First-principles data

According to r²SCAN+SOC, the Mg₂Nb₂O₇(110) surface in C2/m (t_film = 10.4 Å) has a VBM depth below vacuum of 7.5 eV. According to r2SCAN meta-GGA, the MgHf₂Ni₂(100) surface in P4/mbm (t_film = 3.6 Å) has an electronic density of states near the Fermi level (within about 0.2 eV) of 0.815 states/eV per atom.